Task: estimate the DFT (PBEsol) result for Cs2La2Bi2S (I4/mmm) (remark: doubtful: it relaxed to a cell whose proportions differ from the given one's by over 8%).
Answer: volume 42.2 Å³/atom

Q: What does DFT (PBEsol) give for a neutral Ta-on-Nb antisite (site 4 of 5) in TaNb14Rh (P4/mmm) (32-atom cell, from the pure elements)?
A: The formation energy is 0.07 eV.

Q: What does r2SCAN+rVV10 give for the (10-10) facet of Zr2Co3Al (P63/mmc) (4.4 Å thin film)?
A: The magnetic moment is 0.48 μB/atom.

Task: estimate the MS0 result for W replacing Ta (site 2 of 2) in LaLuTa2O8 (P2) (substitution level 1/4).
Answer: net spin moment of the cell 1 μB and largest spin moment on one atom 0.683 μB

Q: What does r2SCAN meta-GGA give for a neutral vacant Pd site in Fe2PtPdNi8 (P4/mmm) (48 atoms/cell)?
A: The mean outward shift of the defect site's first shell of neighbours is -0.056 Å and the largest shift of a host atom is 0.142 Å.

Task: estimate the HSE06 hybrid DFT result for the (100) facet of MgHg2SSe2 (Cmc21) (12.7 Å thin film).
Answer: ionization potential 6.44 eV

Q: What does PET-OMAD-S (machine-learned potential) give for a neutral vacant Cu site (next to 8 Cu and 6 Zn) in Cu4Zn3 (I4/mmm) (35-atom host supercell, Zn-rich regime)?
A: The formation energy is 0.36 eV.

Task: estimate the DFT (PBEsol) result for Sr5Ca (Pmmn).
Answer: theoretical gap between filled and empty levels 0.000 eV

Task: estimate the r2SCAN meta-GGA result for Mg3Zn5S3O2SeTe2 (Pmm2).
Answer: mean distance from Mg to its nearest neighbour 2.221 Å

Task: estimate the DFT-LDA result for the (010) facet of BiIn3S6 (P21/m) (7.7 Å thin film).
Answer: ionization potential 6.15 eV

Q: What does r2SCAN+D3(BJ)-ATM give for neutral interstitial Rb in RbCuC2 (P42/mmc) (32 atoms/cell)?
A: The theoretical widest gap near the Fermi level is 1.845 eV and the theoretical gap between filled and empty levels is 0.000 eV.

Q: What does AM05 give for a neutral vacant Si site (site 1 of 2) in ScSi2TaO8 (I-4) (48 atoms/cell)?
A: The net spin moment of the cell is 4.002 μB and the largest spin moment on one atom is 0.612 μB.